amorphous Ga2O3 (a-Ga2O3), Ga atom (with a share of the trapped electrons; neighbours O at 1.91, 1.93 and 2.07 Å; nearest metal Ga at 2.58 Å; 1.48 Å from the defect) at an O vacancy (charge 0; the missing O was bonded to 3 Ga; nearest metals Ga at 1.5 Å, Ga at 1.7 Å, Ga at 2.2 Å, Ga at 3.3 Å and Ga at 3.5 Å) by LAK on r2SCAN geometries (remark: such values missed their lab check; a learned potential made the glass) => ⁷¹Ga quadrupole coupling C_Q (eQV_zz/h) -30.8 MHz, asymmetry η_Q of the quadrupole coupling tensor 0.73
the gas-phase abstraction Ir(EtCp)(cod) + H → Ir(cyclo[C(CH2CH2)CHCHCHCH])(cod) + H2, cod: 1,5-cyclooctadiene by transition-state theory with Eckart tunneling on ωB97M-V//ωB97X-D3(BJ) (remark: not checked against measurements) => common logarithm of the limiting high-pressure reaction probability per collision at 100 °C -7.5, common logarithm of the limiting high-pressure reaction probability per collision at 200 °C -6.5, common logarithm of the limiting high-pressure reaction probability per collision at 300 °C -5.8, common logarithm of the limiting high-pressure reaction probability per collision at 400 °C -5.3
free-standing monolayer 2H-MoSe2 by HSE06 => calculated bandgap 1.98 eV
polar orthorhombic (Pca21) Hf0.5Zr0.5O2 with Yb on 12.5% of the cation sites and compensating vacancies on 3.12% of the O sites, stress-free, one quasi-random Hf14Zr14Yb4O62 cell, uniform polarization reversal with the polar and spacer layers swapping roles by r2SCAN+rVV10 (remark: not checked against measurements) => ΔE_sw (switching barrier) 39.7 meV per formula unit, E_reversed − E_initial (dopants fixed in place) 37.4 meV per formula unit, P_s along c (ΔP/2) 41.1 μC cm⁻²
bare W(110), bis(ethylbenzene)molybdenum adsorbed on a full inhibitor layer of acetic acid (bound by AcOH → C2H3O2* + ½ H2; 7.4 per nm²), less one molecule per cell,, 1.48 nm² cell, gas at 10 Pa by transition-state theory on rev-vdW-DF2//r2SCAN+rVV10 (remark: not checked against measurements; with estimated vibrations) => log10 of the equilibrium fractional coverage of the molecular (non-dissociated) precursor state at 250 °C, ignoring its reactions -10.4
bixbyite In2O3, Cr incorporated on the In sublattice, energetically preferred configuration in each charge state by r²SCAN (remark: not checked against measurements) => defect relaxation volume for q = 0 -8.5 Å3
hydrogenated amorphous silicon carbon nitride (SiCN:H) with 39 at.% H (model composition Si36N22C28H54), reaction Si-C + H2 → Si-H + H-C of one molecule with one Si-C bond, one site picked for a low product, d(Si–C) = 1.89 Å, CN(attacked Si) = 1 H + 1 N + 2 C, CN(leaving C) = 1 H + 3 Si, angles at C = 90°, 110° and 146° to this bond by r2SCAN+rVV10 (remark: this method missed its lab check on reaction energies; the glass is a bond-switching model) => Δ_rG at 25 °C and gas partial pressures of 1 bar each -0.58 eV, Δ_rG at 400 °C and gas partial pressures of 1 bar each -0.09 eV, Δ_rG at 900 °C and gas partial pressures of 1 bar each 0.57 eV
zinc-blende GaAs, Al interstitial, charge state +3 by PBEsol => isotropic on-site force constant of Al 7.3 eV/Å²
amorphous In-Ga-Zn oxide (In:Ga:Zn = 5:1:3), O atom (neighbours Ga at 1.79 Å (which has 3 O), Zn at 2.01 Å (4 O), In at 2.16 Å (6 O); 3.21 Å from the defect) at an O vacancy (charge +1; the missing O was bonded to 2 In, 1 Ga and 1 Zn; nearest metals Ga at 2.1 Å, In at 2.2 Å, In at 2.5 Å, Zn at 2.5 Å and In at 3.5 Å) by HSE06 on r2SCAN geometries (remark: not checked against measurements; a learned potential made the glass; the structure isn't a minimum in HSE06; it may ionize in a larger cell; this form is never the stable one in HSE06) => ¹⁷O Fermi contact term -30.6 MHz, smallest-magnitude principal value of the ¹⁷O hyperfine tensor -23.2 MHz, oxygen-17 principal hyperfine parameter A of intermediate magnitude -23.5 MHz, principal value of A(¹⁷O) with the largest magnitude -45.1 MHz
HF-aided aqueous reaction of water with the SiO2 model cluster SiF3-OSiH3 that breaks the Si–O bond, associative attack at 1 molar etchant, with 3 more water molecules included explicitly by DLPNO-CCSD(T)/CBS//B3LYP-D4 plus ωB97M-V/SMD solvation (remark: this method missed its lab check; the change with temperature is unreliable) => common logarithm of the transition-state theory (TST) rate per bond per second in 1 molar etchant at 80 °C 2.9
4H-SiC [P63mc], vacancy of Si next to interstitial H, 4H polytype, charge -2, C1 but nearly Cs symmetry, local vibrational mode: the 3rd highest of 3, a bend or wag of H across its bond to C by r²SCAN (remark: may lie within the host's longitudinal optical band) => ν_harm 1001 cm^-1, harmonic LVM frequency ω with ¹³C instead of ¹²C at one C neighbor 1.10 Å from the defect H atom 991 cm^-1
Mg-doped polar orthorhombic ZrO2 (Pca2₁) with Mg on 3.12% of cation sites and charge-compensating vacancies on 1.56% of O sites, single-domain (001) epitaxial film at -1% in-plane biaxial strain, single Zr31MgO63 SQS, 1 ∥ long axis, 3 ∥ polarization defined relative to the fluorite phase by r²SCAN (remark: not checked against measurements) => elastic constant C44 82 GPa, elastic constant C55 81 GPa, elastic constant C66 120 GPa
gaseous PtMe2(OH), name: hydroxodimethylplatinum by ωB97M-V//ωB97X-D3(BJ) (remark: not checked against measurements) => electron affinity (adiabatic) 2.24 eV
electron-impact fragmentation of InH3(NH3) gas into the cation InH2(NH3)⁺ and the atomic anion H⁻ by PBE0-D3(BJ)//ωB97X-D3(BJ) (remark: not checked against measurements) => thermochemical threshold at 0 K 8.07 eV
the gas-phase reaction TaCl4(hfac) → TaCl4 + hfac, hfac: hexafluoroacetylacetonato by ωB97M(2)//PBE0-D3(BJ) (remark: not checked against measurements) => reaction enthalpy for bond cleavage at 298 K 410.7 kJ/mol
breakup of the free negative ion InBrI⁻ into InI⁻ and Br fragments by ωB97M-V//ωB97X-D3(BJ) (remark: not checked against measurements) => energy of dissociation at 0 K 4.11 eV
amorphous SiO2 surface bearing 4.1 OH groups per nm², reaction [C11H19O2]* + MoCl5 → Cl* + [C11H19O2]MoCl4 at a full inhibitor layer of 2,2,6,6-tetramethyl-3,5-heptanedione (enol) (bound by Hthd + OH* → C11H19O2* + H2O; 1.4 per nm²), 1.45 nm² periodic slab, gas held at 10 Pa by transition-state theory on optB88-vdW//r2SCAN+rVV10 (remark: not checked against measurements; from a constrained structure, not a true saddle; one patch of a glass that a learned potential made; the final products' energy is unknown; the reference layer relaxed to a lower form; the slab has a lower form; with estimated vibrations) => log10 of the net rate per site in s⁻¹ at 250 °C, ignoring competing reactions -31.9, log10 of the net rate per site in s⁻¹ at 400 °C, ignoring competing reactions -25.2, log10 of the net rate per site in s⁻¹ at 550 °C, ignoring competing reactions -20.8
single molybdenum adatom on Co(0001) whose surface layer is a quarter Ti by RPBE (remark: the added element's arrangement is assumed) => minimum adatom–Co distance in the ground-state adsorption geometry 2.24 Å, vertical adatom height in the most favourable adsorption site, referenced to the clean surface's outermost atom 1.45 Å, Bader charge at the most stable site 0.14 e, magnitude of the Hirshfeld atomic spin population N↑ − N↓ of the adatom at the minimum-energy site 0.37 μB
reaction Ti(CH3CH(CH3)O)4(g) + 3/2 [Al(N(CH3)2)3]2(g) → Al3Ti(s) + 4 CH3C(CH3)O(g) + 9 CH3NCH2(g) + 13/2 H2(g) by rev-vdW-DF2 (remark: this method missed its lab check, putting depositions too far uphill) => ΔE_elec of reaction 21.50 eV, reaction free energy at 200 °C with each gas at 1 bar 6.42 eV, reaction free energy at 300 °C with each gas at 1 bar 3.78 eV, reaction free energy at 400 °C with each gas at 1 bar 1.13 eV
I41/amd TiO2 (anatase) as a freestanding (110) slab 10 cation layers thick, nothing adsorbed on either face by r2SCAN+rVV10 (remark: not checked against measurements; the k-mesh can miss a band edge) => ionisation energy I (mean of top and bottom faces) 7.29 eV, E_vac − E_CBM averaged over both faces 4.49 eV, calculated E_g (counting any surface states) 2.80 eV
non-crystalline SrTiO3, reaction Ti-O + H2O → Ti-OH + H-O of one molecule with one Ti-O bond, one scissile bond (1.8 Å, chosen for a low TS), attacked Ti center bound to 5 O, leaving-group O to 1 Ti and 3 Sr at 100°, 100° and 106° to the scissile bond by PBE0-D3(BJ) on r2SCAN+rVV10 geometries (remark: not checked against measurements; a learned potential made the glass; other bonds change too; the search is unsure in glasses with a metal) => insertion energy of the intact molecule from the gas phase to a site beside the bond in the empty glass -0.91 eV
OsH(g) + e⁻ → Os(g) + H⁻(g) by ωB97M-V//ωB97X-D3(BJ) (remark: not checked against measurements) => thermochemical threshold at 0 K 1.82 eV
SiH2N(CH3)2(ads) → N(CH3)2(ads) + SiH2(ads) on Si-terminated t-MoSi2(112) by r2SCAN+rVV10//rev-vdW-DF2 (remark: the same calculation in rev-vdW-DF2 missed its lab check) => barrier height from the adsorbed reactant to the transition state 0.51 eV
clean AlN(10-10), F atom (in F4W; bonded to W, and to Al of the surface; one of 2 alike) of reacted WF6 (split into F4W (on Al and N) and 2 × F (on Al)), adsorbed at an areal density of 1.08/nm² by r2SCAN+rVV10 (remark: other products may be lower) => interatomic distance between bonded F and W atoms 2.26 Å, r(F_ads–Al_surf) 1.71 Å, vertical offset Δz from the highest non-H atom of the pre-adsorption surface 1.6 Å
polar orthorhombic (Pca21) ZrO2 with Al on 6.25% of the cation sites and compensating vacancies on 1.56% of the O sites, (001) film at +1% biaxial strain, one quasi-random Zr30Al2O63 cell, single domain, axis 1 the long one and 3 along the polarization as counted from fluorite by r2SCAN+rVV10 (remark: not checked against measurements) => elastic constant C11 277 GPa, elastic constant C22 369 GPa, elastic constant C33 376 GPa, elastic constant C23 126 GPa, elastic constant C13 91 GPa, elastic constant C12 101 GPa
bilayer WSSe with the Se–Se interface (S–W–Se/Se–W–S) and AbA BcB stacking, stacking written from the bottom layer up, anion sites capitalized, field-effect doping with two symmetric gates, 300 K electronic temperature, no relaxation upon doping by LDA (remark: not checked against measurements) => fraction of the added charge held by layer 1 from the bottom with the stack doped to 0.3×10¹³ electrons per cm² 0.57, fraction of the added charge held by layer 2 from the bottom with the stack doped to 0.3×10¹³ electrons per cm² 0.43, fraction of the added charge held by layer 1 from the bottom with the stack doped to 1×10¹³ electrons per cm² 0.57, fraction of the added charge held by layer 2 from the bottom with the stack doped to 1×10¹³ electrons per cm² 0.43, fraction of the added charge held by layer 1 from the bottom with the stack doped to 3×10¹³ electrons per cm² 0.56, fraction of the added charge held by layer 2 from the bottom with the stack doped to 3×10¹³ electrons per cm² 0.44
MgAl2 [I41/amd], r2SCAN structure by PBEsol => ρ₀λ product along a (constant mean free path approximation) 7.11 ×10⁻¹⁶ Ω m², (ρ₀λ)_c, constant mean free path 8.02 ×10⁻¹⁶ Ω m², resistivity scaling figure of merit ρλ (constant-λ approximation, from orientation-averaged σ) 7.39 ×10⁻¹⁶ Ω m²
cleavage of the Si–H bond in SiH(SiH3)2-H (Si cluster model) by aqueous OH⁻, no further explicit waters, etchant at 1 mol/L, associative path by PBE0-D3(BJ)/SMD//B3LYP-D4 (remark: this method missed its lab check; with so few waters the separated reactants lie too high, so the etchant seems too reactive) => Gibbs energy of activation at 25 °C taken as the largest increase from the reactants or any preceding minimum 40.3 kJ/mol, common logarithm of the transition-state theory (TST) rate per bond per second in 1 molar etchant at 25 °C 5.7
H diffusion into the Rh(111) surface, H overlayer of areal density 10.6 nm⁻² (6 atoms per cell), most weakly held atom penetrating from its optimal site no more than 2.15 Å beneath the surface to its optimal site 2.15 to 4.3 Å beneath it, remainder left adsorbed by BEEF-vdW on rescaled rev-vdW-DF2 geometries (remark: not checked against measurements) => effective barrier for the overall process, ZPE not included 0.49 eV
clean TiN(100) surface, ordered monolayer of the phosphonic acid C2H7O3P (R-PO(OH)2 → RPO3H* + ½ H2, R = ethyl), areal density 3.2 nm⁻², 2-molecule supercell by r2SCAN+rVV10 on rev-vdW-DF2 geometries (remark: this kind of calculation missed its lab check; such changes were mostly too negative) => work function shift ΔΦ on coating 0.47 eV
trigonal V6C5 by optB88-vdW//rev-vdW-DF2 (remark: not checked against measurements) => Gibbs free energy of formation at 200 °C (harmonic approximation) -0.600 eV per atom, Gibbs free energy of formation at 300 °C (harmonic approximation) -0.594 eV per atom, Gibbs free energy of formation at 400 °C (harmonic approximation) -0.588 eV per atom
the gas-phase dissociative electron attachment e⁻ + SiH(NiPr2) → Si(NiPr2) + H⁻ by PBE0-D3(BJ)//ωB97X-D3(BJ) (remark: not checked against measurements) => thermochemical threshold at 0 K 2.47 eV